First-principles data

crystal, functional, specific resistance γ_R [fΩ m²]
Σ3(110) twist grain boundary in Mo with S substituted at both the loose site and the tight site, "LDA (SIESTA, on a learned potential's structure, single-ζ)", 0.8722
Σ = 5 (210) grain boundary in copper with a substitutional S solute occupying the roomy site, "LDA (SIESTA, on a learned potential's structure, single-ζ)", 0.8309
a Σ13(320) grain boundary in Mo, "LDA (CP2K, on a learned potential's structure)", 0.714
Cu Σ3(110) twist GB containing a monovacancy on the large-volume site, "LDA (CP2K, on a learned potential's structure)", 0.2454
P-doped Ir Σ11(113) grain boundary (substitution at the loose site), "LDA (SIESTA, on a learned potential's structure, single-ζ)", 1.166
Ru (101̄4) grain boundary (structure 2), "r2SCAN (our DFT code, on a learned potential's structure)", 0.5065
Ru(101̄3) GB with one S_Ru at the expanded site and another at the compressed site, "LDA (SIESTA, on a learned potential's structure, single-ζ)", 0.7231
a Σ17(530) grain boundary in Cu with O in hole 1, "r2SCAN (CP2K, on a learned potential's structure)", 0.473
Ru (101̄4) GB with interstitial C (site 2) and a host vacancy (loose site), "r2SCAN (our DFT code, on a learned potential's structure)", 0.741
(213̄0) Ru grain boundary containing one O atom in each of interstitial voids 1 and 2, "LDA (SIESTA, on a learned potential's structure, single-ζ)", 0.6888